AlN(10-10), with one OH on each top Al and one H on each top N, after adsorbing 4.3 HF per nm², removal of one surface atom as AlF3(g), A = 0.93 nm² per surface cell by RPBE//r2SCAN+rVV10 (remark: not checked against measurements; a rebuilt layer, which a real surface needn't reach; an upper bound; the starting surface has a lower form) -> E_rem, lowest value among the sites found, any ligands sourced from the surface 2.65 eV
yttrium–iodine neutral-atom pair in isolation, most stable electronic state found within the spin-unrestricted approach by scalar-relativistic LDA (remark: unlike r2SCAN's) -> net number of unpaired electrons at 0.5 Å 2, net number of unpaired electrons at 1.5 Å 2, net number of unpaired electrons at 1.6 Å 0.00
F atom in an interstitial site of the asymmetric 70° (10 -6 -4 1)/(8 -6 -2 -9) GB in hcp Ru, position 57 in the MLIP stability order of 79 sites (most stable = 1), coverage of 0.99 solute atoms per nm² by LAK + Landauer transport (remark: the same calculation in r2SCAN missed its lab check on pure metals' clean boundaries; it moved off that site as it relaxed) -> impurity-induced excess boundary resistance (resistance × area) 0.030 fΩ m², resistance–area product (RA) 0.795 fΩ m², electron reflection coefficient R (mean), (10 -6 -4 1) side incidence 52.9 %, electron reflection coefficient R (mean), (8 -6 -2 -9) side incidence 58.5 %, specific Landauer conductance (per unit area) 0.7001 ×10¹⁵ S/m²
the aqueous conversion of [Cd(HO2)2(H2O)4] (octahedral, singlet, ligand bound by 2 O, protonated at O ×2) to [Cd(HO2)(H2O2)(OH)(H2O)2] (square pyramidal, singlet, ligand bound by 1 O and 1 OH, protonated at O ×2 and coordinated O), balanced by liquid water; ligand, in any protonation state: peroxide by LC-ωPBE-D3(BJ)/SMD//B3LYP-D4 with no outer waters (remark: not checked against measurements) -> ΔG° at 25 °C -13.4 kJ mol⁻¹
AlB2-type MgB2 by r2SCAN (VASP) (remark: not checked against measurements) -> G/A (ballistic) across (0001) 0.688 ×10¹⁵ S/m², G/A (ballistic) across (10-10) 0.834 ×10¹⁵ S/m², G/A (ballistic) across (11-20) 0.840 ×10¹⁵ S/m², G/A (ballistic) across (10-11) 0.803 ×10¹⁵ S/m², average Sharvin conductance per unit area over all plane orientations 0.806 ×10¹⁵ S/m²
amorphous Si3N4, surface groups: 4.3 NH2/nm² + 4.3 NH/nm², reaction W(CO)6 → WC6O6* (in which the surface's Si-N bond parts), supercell area 1.16 nm², p_gas = 10 Pa by transition-state theory on rev-vdW-DF2//r2SCAN+rVV10 (remark: this method missed its lab check on sticking probabilities; its edge-sharing tetrahedra may be unusually reactive; one patch of a glass that a learned potential made; the product can fall back, so it assumes a further step that takes 1 s; the slab has a lower form) -> log10 of the net rate per site in s⁻¹ at 150 °C, ignoring competing reactions -10.1, log10 of the net rate per site in s⁻¹ at 250 °C, ignoring competing reactions -8.5, log10 of the net rate per site in s⁻¹ at 350 °C, ignoring competing reactions -7.9, log10 of the net rate per site in s⁻¹ at 450 °C, ignoring competing reactions -8.6
second transition state in the aqueous cleavage of the Si-N bond of Si(NH2)2(OH)-NHSiH3 (a cluster model of silicon nitride) by HF with H3PO4, 3 further explicit waters, etchant at 1 mol/L, its parts already together, associative path; at this point: Si-O forms by B3LYP-D4/C-PCM -> internuclear distance of the scissile Si–N bond to the leaving group 1.713 Å, imaginary frequency (absolute value) 65 cm^-1, forming Si–O bond distance 3.113 Å, ∠(forming bond, bond to LG) 166 °
gaseous ZrCl4(NHMe2) by PBE0-D3(BJ) -> closest Zr-Cl separation between the central atom and its ligands 2.348 Å, r_max(Zr–Cl), central atom to ligand 2.360 Å, interatomic distance between the central zirconium atom and the nitrogen atom of the ligand 2.447 Å, IAO charge on the central Zr 1.28 e, Bader charge of the central Zr atom 2.42 e
Ga2O3 (amorphous), O atom (neighbours Ga at 1.89 Å (which has 5 O), Ga at 1.89 Å (4 O), Ga at 1.94 Å (4 O); 2.77 Å from the defect) at an O vacancy (charge +1; the missing O was bonded to 3 Ga; nearest metals Ga at 1.7 Å, Ga at 2.1 Å, Ga at 2.4 Å, Ga at 2.6 Å and Ga at 3.3 Å) by r²SCAN (remark: not checked against measurements; a learned potential made the glass; this form is never the stable one in HSE06) -> one-third of the trace of the ¹⁷O hyperfine tensor -73.2 MHz, smallest-magnitude principal value of the ¹⁷O hyperfine tensor -62.2 MHz, intermediate-magnitude principal component of the oxygen-17 hyperfine interaction -62.6 MHz, largest-magnitude ¹⁷O A-tensor principal component -94.7 MHz
RuAl (Pm-3m, no. 221), Co at the Ru position (CoRu) by r²SCAN (remark: not checked against measurements; it's magnetic in only some functionals) -> defect formation energy relative to the lowest-energy Co site at the Ru-rich limit where a native defect becomes spontaneous 0.55 eV, defect formation energy relative to the lowest-energy Co site at the Al-rich limit where a native defect becomes spontaneous 0.00 eV, formation energy relative to the most stable Co site, at the midpoint of the chemical potential range 0.00 eV
gas-phase DEA reaction CF2BrI + e⁻ → CF2I⁻ + Br by PBE0-D3(BJ)//ωB97X-D3(BJ) (remark: not checked against measurements) -> thermochemical threshold at 0 K 0.36 eV
the gas-phase dissociation BFI → BF + I by CCSD(T)//ωB97X-D3(BJ) (remark: not checked against measurements) -> BDE(0 K) 1.10 eV
bare (110) face of NiAl, intact adsorbed GaEt3, at a coverage of 1.08/nm² by r2SCAN on r2SCAN+rVV10 geometries (remark: at best metastable, as a reacted form is lower) -> work function (WF) of the surface with the adsorbed species 4.22 eV
elementary step Rh(CH3C(CH2)CH3)F5* → RhF5* + CH3C(CH2)CH3* over Al–Rh-terminated RhAl(110) by RPBE//rev-vdW-DF2 (remark: only an estimate, as no saddle converged) -> activation barrier relative to the adsorbed reactant 0.47 eV
the gas-phase ion-pair formation e⁻ + MeN=CH2 → H2CN⁺ (rearranged) + CH3⁻ + e⁻, parent molecule: N-methylmethanimine by PBE0-D3(BJ)//ωB97X-D3(BJ) (remark: not checked against measurements) -> thermochemical threshold at 0 K 10.68 eV
MoO2(NH3)Br* decomposition to MoO2(NH2)Br* + H* over Mo/N-terminated β-Mo2N(001) by harmonic transition-state theory on RPBE//rev-vdW-DF2 -> log₁₀ of the forward rate constant kf (s⁻¹) at 200 °C 5.7, log₁₀ of the forward rate constant kf (s⁻¹) at 300 °C 6.8, log₁₀ of the forward rate constant kf (s⁻¹) at 400 °C 7.6, base-10 logarithm of the per-site reverse rate constant in s⁻¹ at 300 °C and unit coverages -0.8